Calculated properties

[r²SCAN] Ge dangling bond with three Ge back-bonds in the near-interface region of Ge(001) covered by GeO2, 1.5 Å into the Ge from interface 2, total charge -1, reaction: Ge-H + H in a bond of the channel → bare Ge + H2 (remark: one path at one site in one model; the bonds that change differ from those named; may include a change elsewhere in the stack; an end point may not be fully relaxed; the products have a lower arrangement; not checked against measurements): energy of the final state relative to the neutral dangling bond alone, H2 in the gas and an electron at the conduction edge of Ge = -0.03 eV